Simulation summary

We ran r²SCAN on ZrTi3As2 in I4/mmm and found that its volume is 16.8 Å³ per atom.